First-principles data

[r2SCAN+rVV10] RbLiBeTe2 (I-4m2): bulk modulus K = 28 GPa
[GGA-PBEsol] NdAuGa3 (I4mm, No. 107): mass per unit volume = 9.37 g cm⁻³, DOS at EF = 0.23 per eV per atom